DFT results

compound, case, functional, remark, "mean formation energy per adsorbate at 0.5 per nm², referenced to CH4(g), H2O(g), NH3(g) and H2(g) [eV]", "mean formation energy per adsorbate at 1.1 per nm², referenced to CH4(g), H2O(g), NH3(g) and H2(g) [eV]", "mean formation energy per adsorbate at 1.6 per nm², referenced to CH4(g), H2O(g), NH3(g) and H2(g) [eV]", "mean formation energy per adsorbate at 2.1 per nm², referenced to CH4(g), H2O(g), NH3(g) and H2(g) [eV]", "mean formation energy per adsorbate at 2.7 per nm², referenced to CH4(g), H2O(g), NH3(g) and H2(g) [eV]", "mean formation energy per adsorbate at 4.3 per nm², referenced to CH4(g), H2O(g), NH3(g) and H2(g) [eV]"
adlayer of dmap on Al/Cu-terminated θ-CuAl2(101), "1.88 nm² cell, dmap: 1-dimethylamino-2-propoxide", r2SCAN+rVV10//rev-vdW-DF2, not checked against measurements, 2.87, 2.94, 3.13, 3.26, 3.38, 3.72